Crystal, Symmetry, Case, Functional, Result
tetragonal NbW3, P42/mmc, "neutral vacant W site (12-fold site), 32 atoms per supercell", BEEF-vdW, density of states within about 0.4 eV of the Fermi energy 0.692 states/eV per atom
rhombohedral TaNb, R-3m, -, LDA, density of states within about 0.4 eV of the Fermi energy 0.903 states/eV per atom; enthalpy of mixing ΔH_mix with respect to pure Fd-3m niobium and Fd-3m tantalum -8.867 meV/atom
BaCoO3, R-3m, "Ir substituting for Co (site 1 of 2), 1 in 6", vdW-DF2, density of states within about 0.4 eV of the Fermi energy 0.579 states/eV per atom; DOS spin polarization near EF -52.94 %; total spin moment ms of the cell 10 μ_B; highest spin magnetic moment among all atomic sites 2.341 μ_B
ScNi4Ga, F-43m, -, PBEsol, density of states within about 0.4 eV of the Fermi energy 0.764 states/eV per atom
monoclinic Sr2IrCdIn, Cm, -, optB88-vdW, density of states within about 0.4 eV of the Fermi energy 0.627 states/eV per atom
hexagonal Ru2B3, P63/mmc, -, LDA, density of states within about 0.4 eV of the Fermi energy 0.223 states/eV per atom
hexagonal Zr3IrNi2Zn3, P-62m, "Co substituting for Ni, sublattice concentration 1/6", r2SCAN+rVV10, density of states within about 0.4 eV of the Fermi energy 0.663 states/eV per atom
trigonal Ag2Ti2HfS6, P-31m, -, vdW-DF-cx, density of states within about 0.4 eV of the Fermi energy 0.566 states/eV per atom